Simulation summary

PBEsol+Gutzwiller gives monoclinic NiCoS₄ (#10) a quasiparticle mass renormalisation m*/m_DFT within the Gutzwiller approximation (GA) of 1.17, a Sommerfeld coefficient γ per formula unit in the Gutzwiller approximation of 12.2 mJ/(mol K²) and a Gutzwiller rms local moment √⟨m_z²⟩ at the most magnetic site of 1.34 μB.

PBEsol+Gutzwiller predicts that 2H-BaCoO₃ (#194) has a quasiparticle mass renormalisation m*/m_DFT within the Gutzwiller approximation (GA) of 1.29, a Sommerfeld coefficient γ per formula unit in the Gutzwiller approximation of 23.9 mJ/(mol K²) and a Gutzwiller rms local moment √⟨m_z²⟩ at the most magnetic site of 1.47 μB.